Simulation summary

compound	space group	method	result	observed
Mg2O7Te2	Cm, No. 8	HSE	electronic contribution to the dielectric constant 3.36; refractive index n 1.83; birefringence Δn 0.211; below-gap reflectance 0.086; electronic dipole polarizability 15.2 Å³ per formula unit	-
AgO8P2Sb	P-3, No. 147	HSE	electronic contribution to the dielectric constant 2.97; refractive index n 1.72; birefringence Δn 0.026; below-gap reflectance 0.071; electronic dipole polarizability 14.3 Å³ per formula unit	-
Bi2MgS4	C2/m	r²SCAN	electronic contribution to the dielectric constant 8.25; refractive index n 2.87; birefringence Δn 0.356; below-gap reflectance 0.234; electronic dipole polarizability 28.8 Å³ per formula unit; highest longitudinal-optic (LO) polar mode frequency 347 1/cm	-
delafossite CuN2Nb	-	HSE	electronic contribution to the dielectric constant 11.9; refractive index n 3.45; birefringence Δn 0.556; below-gap reflectance 0.303; electronic dipole polarizability 9.28 Å³ per formula unit	-
HfO4Ti	P1, No. 1	r²SCAN	electronic contribution to the dielectric constant 5.36; ionic dielectric constant 30.1; refractive index n 2.32; birefringence Δn 0.146; below-gap reflectance 0.157; electronic dipole polarizability 9.50 Å³ per formula unit	HfO4Ti (orthorhombic, Pbcn): refractive index = 2.08 (film, at 550 nm, as deposited, XPS Hf:Ti 0.48:0.52)
Co(AsF3)2(AsF6)2	P21/c	HSE	electronic contribution to the dielectric constant 2.13; refractive index n 1.46; birefringence Δn 0.006; below-gap reflectance 0.035; electronic dipole polarizability 20.1 Å³ per formula unit	-
H6K2Pt	Fm-3m, No. 225	r²SCAN	electronic contribution to the dielectric constant 2.68; ionic dielectric constant 2.55; refractive index n 1.64; birefringence Δn 0.000; below-gap reflectance 0.058; electronic dipole polarizability 11.5 Å³ per formula unit	-
InLaO6W	P-31c, No. 163	HSE	electronic contribution to the dielectric constant 4.17; refractive index n 2.04; birefringence Δn 0.156; below-gap reflectance 0.117; electronic dipole polarizability 15.8 Å³ per formula unit	-